According to HSE06 (partly with r2SCAN force constants) + T-matrix and Boltzmann transport, Ni on Ga's site in β-Ga2O3 (space group C2/m) (octahedral Ga site, charge +1, no free-carrier scattering, 1e20 defects/cm³, averaged over directions) (remark: the same calculation in r2SCAN missed its lab check on dopants that give free carriers; the defect's scattering is probably a little low; the change in the bonds probably reaches beyond the atoms calculated) has a lattice thermal conductivity κ<sub>L</sub> at room temperature for a boundary mean free path of 20 nm of 5.31 W m⁻¹ K⁻¹, a lattice thermal conductivity κ<sub>L</sub> at room temperature for a boundary mean free path of 100 nm of 8.46 W m⁻¹ K⁻¹ and a lattice thermal conductivity κ<sub>L</sub> at room temperature for a boundary mean free path of 1000 nm of 12.7 W m⁻¹ K⁻¹.

According to LAK with a full core hole on r2SCAN geometries, the mean spectrum of 8 random O atoms in amorphous In-Ga-Zn oxide (In:Ga:Zn = 1:4:1) (defect-free, quenched sample 4, 1 eV broadening, energy scale calibrated to ZnO's measured peak) (remark: not checked against measurements; a learned potential made the glass) has an O K-edge absorption cross section at the 1st of 2 peaks of 0.97 Mb and an absolute height of the 2nd of 2 peaks in the oxygen K-edge absorption spectrum of 0.77 Mb.

At the PBEsol ΔSCF on r2SCAN+rVV10 geometries level, an F atom (bonded to 2 Hf of the surface) of reacted NF3 (split into NO (with O from the slab, on O) and 3 × F (on Hf)) on hydroxylated m-HfO<sub>2</sub>(001) slab with 7.6 bridge-bonded OH per nm² of surface (0.95 nm⁻² coverage) (remark: its lab check passed, but had no case like this; other products may be lower) shows a F 1s binding energy (referenced to the vacuum level of the adsorbate-free surface, calibrated to one measured line) of 689.88 eV.

At the RPBE//r2SCAN+rVV10 level, the reaction Ni(NMe2)2* → Ni vacancy + Ni(NMe2)2(g) at a top Ni atom (originally bonded to 5 F) on (110) facet of NiF<sub>2</sub> (surface unit cell of 1.20 nm²) (remark: not checked against measurements; its electronic state is in doubt) shows a desorption energy of the etching product of 0.09 eV.

According to harmonic transition-state theory on optB88-vdW//rev-vdW-DF2, the reaction Si3H8* → SiH3SiHSiH3* + H* on Si-terminated PtSi(011) (axes b < a < c) precovered with 3.8 CH3 per nm² (1.58 nm² surface supercell) (remark: the same calculation in rev-vdW-DF2 missed its lab check on clean surfaces' barriers) has a log10 k<sub>fwd</sub> (s⁻¹) at 200 °C of 9.8, a log10 k<sub>fwd</sub> (s⁻¹) at 300 °C of 10.1, a log10 k<sub>fwd</sub> (s⁻¹) at 400 °C of 10.4, a log10 of the backward rate constant in site⁻¹ s⁻¹ at 300 °C and unit coverages of 0.0 and a log10 of the reactive sticking probability at 300 °C, assuming no blocking by the layer of -0.7.

At the HSE06 level, substitutional N paired with substitutional In in α-Ge (charge-state-specific ground-state geometry) shows a variation in defect formation energy with Fermi level at the top of the valence band, charge state -1, isotropic volume change of -1.5% of -86 meV, a variation in defect formation energy with Fermi level at the top of the valence band, charge state -1, isotropic volume change of +1.5% of 78 meV, a formation energy relative to the unstrained crystal at -2% biaxial strain in the (001) plane, most stable orientation, defect charge -1, Fermi energy at the valence band edge of -286 meV, a formation energy relative to the unstrained crystal at +2% biaxial strain in the (001) plane, most stable orientation, defect charge -1, Fermi energy at the valence band edge of -72 meV, a formation enthalpy change of the defect in charge state -1 with uniaxial loading along [110] to -1% strain, preferred orientation, Fermi energy at the valence-band edge of -115 meV and a formation enthalpy change of the defect in charge state -1 with uniaxial loading along [110] to +1% strain, preferred orientation, Fermi energy at the valence-band edge of -24 meV.

At the TASK level, an O vacancy with 2 of its neighboring O swapped for 2 N, near the a-SiO<sub>2</sub>/a-InGaZnO<sub>4</sub> interface (a-SiO<sub>2</sub> side of interface 1, d = 1.6 Å) (remark: one site in one model; one charge is only metastable; includes a wider rearrangement of the stack; an unsure charge correction; the same calculation in HSE06 missed its lab check) shows a +6/+5 trap level above the valence band edge of amorphous InGaZnO<sub>4</sub> of -0.56 eV, a +6/+4 trap level above the valence band edge of amorphous InGaZnO<sub>4</sub> of -0.56 eV and a +5/+4 trap level above the valence band edge of amorphous InGaZnO<sub>4</sub> of -0.55 eV.

At the harmonic transition-state theory on RPBE//rev-vdW-DF2 level, the reaction Mo(Cp)* + H* → Mo* + CpH* on Mo/N-terminated β-Mo2N(001) (remark: only an estimate, as no saddle converged) shows a log10 of the backward rate constant in site⁻¹ s⁻¹ at 300 °C and unit coverages of 7.3.

According to r2SCAN, C on O's site next to Ga on Hf's site in HfZrO4 (space group Pc) (polar orthorhombic phase, Hf and Zr in alternate (001) planes, charge +3, on the O site with 2 Zr at 2.04 to 2.16 Å and 1 Hf at 2.13 Å, atom: C with 3 O at 1.41 to 1.44 Å, 1 Ga at 1.94 Å, 1 Hf at 2.82 Å and 1 Zr at 2.84 Å, part of the defect) has a net Bader charge on C in the ground state of 1.22 e.

According to ωB97X-D3(BJ), Hf(CH<sub>3</sub>)<sub>2</sub>F<sub>2</sub> + Al(CH<sub>3</sub>)<sub>3</sub> → Hf(CH<sub>3</sub>)<sub>3</sub>F + Al(CH<sub>3</sub>)<sub>2</sub>F (gas-phase ligand exchange) has a Δ<sub>r</sub>S(298 K, 1 bar) of 20.6 J/(mol K) and a ΣZPE(products) − ΣZPE(reactants) of -3.0 kJ/mol.

According to RPBE//rev-vdW-DF2, Al(CH3CH(CH2)CH3)3 adsorbed on Al/Sc-terminated Al3Sc(111) precovered with 5.4 I per nm² (2.03 nm² cell) (remark: the same calculation in rev-vdW-DF2 missed its lab check on clean surfaces; it binds differently on the clean surface) has a weakening of adsorption relative to the clean surface (positive if weaker) of 0.33 eV.

At the LC-ωPBE-D3(BJ)/SMD//B3LYP-D4 level, the formation of SiF<sub>3</sub>(NH<sub>2</sub>) and SiF<sub>3</sub>(OH) from SiF<sub>3</sub>(NHSiF<sub>3</sub>) and H<sub>2</sub>O in aqueous solution (undissociated species, c = 1 mol/L, pure H2O as implicit solvent only) (remark: checked against only a few measurements) shows a change in Gibbs energy on reaction at 25 °C of -50.1 kJ/mol.

According to PW6B95-D3(BJ)//ωB97X-D3(BJ), the MoBr<sub>4</sub>···SiF<sub>2</sub> reactant complex on the gas-phase insertion pathway to Mo(SiBrF<sub>2</sub>)Br<sub>3</sub> (on the triplet surface) (remark: not checked against measurements) has an enthalpy at 298 K with respect to the infinitely separated reactants of -24.7 kJ/mol.

According to DD-PBE0 on HSE06 geometries, Ti replacing Hf paired with P replacing Si in hafnon (HfSiO<sub>4</sub>) (charge -1, spin 1, about Cs symmetry, nucleus: Si with 4 O at 1.60 to 1.63 Å, 3.51 Å from the atom with the most spin) (remark: the isotropic part lacks core polarization) has an isotropic part of the ²⁹Si hyperfine tensor of -4.30 MHz and an anisotropic ²⁹Si hyperfine constant b (A∥ = a + 2b) of -0.38 MHz.

According to r2SCAN, Rh2Si (space group Pnma) (Co2Si-type structure, axes b < a < c, in tension along [010], other stresses relaxed) (remark: past the first instability in r2SCAN) has a lateral strain ε<sub>lat</sub> normal to the plane containing the load axis and [100] at 20% longitudinal tensile strain of -7.1 %.

According to TASK, B_Si–H complex near the interface of HfO<sub>2</sub>/SiO<sub>2</sub> on Si<sub>0.75</sub>Ge<sub>0.25</sub>(001) strained to Si (interface 1 (upper (001) face of Si<sub>0.75</sub>Ge<sub>0.25</sub> under SiO<sub>2</sub>), 0.0 Å into Si<sub>0.75</sub>Ge<sub>0.25</sub>) (remark: one site in one model; shallow levels aren't counted) has a charge state stable throughout the band gap of Si<sub>0.75</sub>Ge<sub>0.25</sub> of 0.00 e.

According to r2SCAN+rVV10, the reaction Si-N + HCl → Si-Cl + H-N of one molecule with one Si-N bond in Hf<sub>2</sub>Si<sub>2</sub>O<sub>5</sub>N<sub>2</sub> in non-crystalline form (bond with the minimum transition-state energy among those sampled) (remark: barely checked against measurements; a learned potential made the glass; probably about 0.2 eV too low, to judge by coupled cluster on molecules; the search is unsure in glasses with a metal; the molecule may have easier ways to react; the attacked bond doesn't fully break; includes the molecule's move from another atom, where it may react more easily) has an E<sub>a</sub> (from the molecule's lowest state next to the bond) of 0.55 eV.

According to rev-vdW-DF2, bond scission in adsorbed N<sub>2</sub>H<sub>4</sub> to give 2 NH<sub>2</sub>* on Rh(100) has a length of the breaking N-N bond at the TS of 1.99 angstrom, a modulus of the imaginary harmonic frequency of the transition structure on a rigid slab of 265 1/cm, a net charge on the adsorbate at the saddle point (Bader partitioning) of -0.07 e and a ΔE<sub>ZPE</sub>‡ for the forward reaction of -0.13 eV.

At the r2SCAN level, an O atom (bonded to 3 In at 2.12 to 2.16 Å) in amorphous multicomponent oxide with In, Ga and Zn cations in a mole ratio of 2:3:1 (melt-quench model no. 8, without defects) (remark: such values missed their lab check; a learned potential made the glass) shows a ¹⁷O quadrupolar coupling constant C_Q of 5.28 MHz and an electric field gradient asymmetry parameter of 0.55.

At the r2SCAN+rVV10 level, ZrO<sub>2</sub>:(Mg,Nb) in the polar Pca2₁ phase, on 3.12% and 6.25% of cation sites respectively (σ = 0, one Zr<sub>29</sub>Nb<sub>2</sub>MgO<sub>64</sub> SQS supercell, coherent polarization reversal with polar/spacer layer exchange) (remark: the band's highest image may be no saddle; another path to the same state is lower) shows a V‡ per cation site of 36.50 Å3 and a computed E<sub>g</sub> (at the transition state) of 4.1 eV.

At the HSE06 level, interstitial Au in ScAl7N8 (space group Cm) (an ordered alloy) (remark: a lower state may be missing; spin-orbit coupling matters here, and is left out; less sure for a partly filled d or f shell; a charge may not be stable; the host's gap may be too narrow; this method missed its lab check) shows an E(-1/-2) - E<sub>VBM</sub> of 5.06 eV, an E<sub>CBM</sub> - E(-1/-2) of 0.29 eV, an E(-2/-3) - E<sub>VBM</sub> of 5.34 eV and an E<sub>CBM</sub> - E(-2/-3) of 0.00 eV.

According to r2SCAN, a Zn atom (bonded to 4 O at 1.91 to 2.28 Å) in amorphous Ga-Zn-O with Ga:Zn = 1:5 (melt-quench model no. 6, without defects) (remark: such values missed their lab check; a learned potential made the glass) has a ⁶⁷Zn quadrupole coupling constant (C_Q) of 29.8 MHz and an electric field gradient asymmetry parameter of 0.44.

According to PBEsol on HSE06 geometries, Na replacing Mg paired with Na replacing Mg in rock-salt MgO (charge -1, spin 1/2, about C2v symmetry, nucleus: Mg with 6 O at 2.09 to 2.11 Å, 3.43 Å from the atom with the most spin, mean of 2 alike) (remark: HSE06, which gave the structure, may spread the hole too far; the isotropic part lacks core polarization) has a ²⁵Mg isotropic hyperfine coupling constant of 0.70 MHz and an anisotropic ²⁵Mg hyperfine coupling constant b (A∥ = a + 2b) of -0.07 MHz.

At the ωB97M-V/SMD//B3LYP-D4 level, the aqueous cleavage of the Si-O bond of Si(GeH3)3-OH (a cluster model of SiGe) by acid hydrolysis with H3O⁺ (3 further explicit waters, etchant at 1 mol/L, associative path) (remark: this method missed its lab check; probably too high, as the hydronium must stay beside the bond) shows a gas-phase ΔE<sub>el</sub> part of the activation Gibbs energy at 25 °C of -30.5 kJ/mol, a continuum solvation component of the Gibbs free energy barrier at 25 °C of 25.6 kJ/mol, a ΔZPE‡ at 25 °C of 11.0 kJ/mol, a thermal enthalpy term ΔH‡_therm of the Gibbs energy of activation at 25 °C of 0.3 kJ/mol and a −TΔS contribution to ΔG‡ at 25 °C of 55.4 kJ/mol.